DFT results

With PBE0-D3(BJ), we obtain for gaseous GaCl(OiPr)2 a central-atom-to-ligand Ga-Cl distance of 2.120 Å, a central-atom-to-ligand Ga-O distance of 1.755 Å, a q(Ga) of the central atom, IAO of 1.08 e and a QTAIM charge on the central Ga of 1.79 e.
Calculations on gaseous GaCl(OH)2 with PBE0-D3(BJ) yield a central-atom-to-ligand Ga-Cl distance of 2.128 Å, a central-atom-to-ligand Ga-O distance of 1.755 Å, a q(Ga) of the central atom, IAO of 1.16 e and a QTAIM charge on the central Ga of 1.80 e.